- NbPdGa in P63/mmc: SevenNet-0 (machine-learned potential) mean atomic volume 16.0 Å3/atom
- rhombohedral KLi2As in R3m: DFT (PBEsol) mean atomic volume 25.0 Å3/atom
- Pb4CGe3 in P-4m2, +1.5% biaxial strain in the (001) plane: HSEsol mean atomic volume 27.5 Å3/atom
- Hg5Se2Te3 in R3m, +1.5% uniaxial strain along [1-100]: GAM mean atomic volume 37.0 Å3/atom